DFT results

compound	symmetry	method	result
CoMg₂K₃F₉	P3̄m1, #164	r2SCAN+U shifted to the HSE06 gap	refractive index at 589 nm (E ⊥ c) 1.45; refractive index for 589 nm light polarised parallel to the c-axis 1.44
SmCeO₂Cl₂	P4mm, #99	r2SCAN+U shifted to the HSE06 gap	refractive index at 589 nm (E ⊥ c) 1.96; refractive index for 589 nm light polarised parallel to the c-axis 1.93
Zn₃ScP₃	P6₃/mmc, #194	r2SCAN shifted to the HSE06 gap	refractive index at 589 nm (E ⊥ c) 4.23; refractive index for 589 nm light polarised parallel to the c-axis 4.76
Zn₂KRbSb₂	P3̄m1, #164	r2SCAN+rVV10 shifted to the HSE06 gap	refractive index at 589 nm (E ⊥ c) 3.65; refractive index for 589 nm light polarised parallel to the c-axis 2.52
C10H10Br4MnN2	C2/c	r2SCAN+rVV10 shifted to the HSE06 gap	refractive index at 589 nm at 27° to the c axis 1.75; refractive index along the b axis at 589 nm 1.99; refractive index at 589 nm in a direction 51° from the a axis 2.10
CrLi₃NaSbO₆	C2, #5	r2SCAN+U shifted to the HSE06 gap	RI (λ = 589 nm, ⊥ ab plane) 1.82; refractive index at 589 nm in a direction 10° from the a axis 1.90; principal refractive index at 589 nm approximately along b* 1.90
AlZnGd₃S₇	P6₃, #173	r2SCAN shifted to the HSE06 gap	refractive index at 589 nm (E ⊥ c) 2.62; refractive index for 589 nm light polarised parallel to the c-axis 2.55
Na₂VO₆P	P2₁/c, #14	r2SCAN shifted to the HSE06 gap	refractive index along the b axis at 589 nm 1.71; refractive index at 589 nm in a direction 12° from the a axis 1.72; refractive index at 589 nm at 41° to the c axis 1.76
CdTlF₃	R3c, #161	r2SCAN shifted to the HSE06 gap	refractive index at 589 nm (E ⊥ c) 1.81; refractive index for 589 nm light polarised parallel to the c-axis 1.80
SrHClF₂	P2₁/m, #11	r2SCAN shifted to the HSE06 gap	refractive index along the b axis at 589 nm 1.59; RI at 589 nm (close to the ab-plane normal) 1.61; refractive index at 589 nm in a direction 4° from the a axis 1.65
AuCs₅Br₄	I4/mmm, #139	r2SCAN+rVV10 shifted to the HSE06 gap	refractive index at 589 nm (E ⊥ c) 1.81; refractive index for 589 nm light polarised parallel to the c-axis 1.78
Te₂BrCl	C2/m, #12	r2SCAN+rVV10 shifted to the HSE06 gap	RI at 589 nm (close to the ab-plane normal) 3.34; refractive index at 589 nm in a direction 9° from the a axis 4.38; refractive index along the b axis at 589 nm 4.83